First-principles data

[PBEsol ΔSCF on r2SCAN+rVV10 geometries] amorphous SiO2 with 4.1 Si-CH3 per nm², Hf atom (bonded to 4 O, and to O of the surface) of intact adsorbed Hf(OEt)4, coverage 0.34 per nm² (remark: its lab check passed, but had no case like this; one small patch, and a learned potential made the glass; its calibration, in a metal, may not carry over; less sure for a transition metal in a compound): core-level Hf 4f7/2 binding energy (from the vacuum level of the adsorbate-free surface, calibrated to one measured line) = 20.28 eV